Calculated properties

crystal; symmetry; system; method; mean outward NN displacement Δr around the defect [Å]; max. displacement of host atoms [Å]
HfSn2GeO8; Immm, no. 71; neutral oxygen vacancy (next to 1 Hf and 2 Sn), 24-atom cell; DFT-PBEsol; -0.086; 0.168
ordered Ge0.7Si0.3; R3m, no. 160; neutral silicon vacancy (site 1 of 3), 30-atom cell; DFT-PBEsol; -0.385; 0.676
Hf2Ti2CN3; Pmm2; neutral Ti vacancy (next to 2 C and 4 N), 32-atom cell; DFT-PBE; 0.075; 0.103
In3PAs2; P3m1, no. 156; neutral arsenic vacancy (site 2 of 2), 24-atom cell; DFT-PBEsol; -0.253; 0.713
ScPb2TaO6; Amm2, no. 38; neutral oxygen vacancy (next to 1 Pb, 1 Sc and 1 Ta), 30-atom cell; DFT-PBEsol; -0.031; 0.238
Ga5P2As2Sb; Cm, no. 8; neutral arsenic antisite on the gallium site (next to 4 P), 30-atom cell; DFT-PBEsol; 0.111; 0.174
Ge3Si; P3m1; neutral Ge vacancy (site 6 of 6), 32-atom cell; DFT-PBEsol; -0.622; 2.149
PbSnO2; Pmm2, no. 25; neutral oxygen vacancy (next to 1 Pb and 3 Sn), 24-atom cell; rVV10; -0.056; 0.237
zinc-blende BP; F-43m, no. 216; neutral phosphorus antisite on the boron site, 54-atom cell; DFT-r2SCAN; 0.205; 0.205
Zr2Ta3; R-3m; neutral Zr vacancy, 35-atom cell; DFT-PBEsol; -0.171; 1.044
trirutile MgSb2O6; -; neutral antimony antisite on the magnesium site, 36-atom cell; DFT-r2SCAN; 0.106; 0.143
InGaO3; R-3, no. 148; neutral indium vacancy, 40-atom cell; DFT-PBE; 0.143; 0.191
2H-AlP; -; neutral phosphorus antisite on the aluminum site, 36-atom cell; DFT-PBEsol; 0.005; 0.075
WTi3N4; P-3m1, no. 164; neutral titanium vacancy (site 2 of 2), 32-atom cell; DFT (LDA); 0.091; 0.202
Ga3AlP2Sb2; Cm, no. 8; neutral aluminum vacancy, 32-atom cell; DFT-r2SCAN; -0.140; 0.385
GaBPAs; R3m; neutral Ga-on-As antisite, 28-atom cell; DFT-PBEsol; -0.051; 0.296
Ga2AlAs3; Pm; neutral Ga-on-Al antisite (site 2 of 2), 24-atom cell; DFT-PBE; 0.012; 0.013
Hf2S; P6_3/mmc, no. 194; neutral sulfur vacancy, 24-atom cell; DFT-PBE; -0.081; 0.083
MgZn2O3; P3m1, no. 156; neutral oxygen vacancy (site 6 of 6), 36-atom cell; DFT-PBEsol; -0.218; 0.310
PbSi3Ge4; P-4m2, no. 115; neutral silicon antisite on the germanium site (next to 2 Pb and 2 Si), 32-atom cell; DFT-PBEsol; -0.038; 0.040
NiAs-type PdSb; -; neutral palladium vacancy, 32-atom cell; DFT-PBEsol; -0.058; 0.123
SnSi2Ge3; P3m1; neutral Si-on-Ge antisite (next to 1 Si and 3 Sn), 24-atom cell; DFT-PBEsol; -0.032; 0.038
ZrTi2O; Cmmm; neutral Zr vacancy (4-fold site), 32-atom cell; DFT-PBE; 0.075; 0.085
SiO2; Ima2, no. 46; neutral oxygen vacancy (site 2 of 3), 36-atom cell; DFT-PBEsol; -0.303; 0.379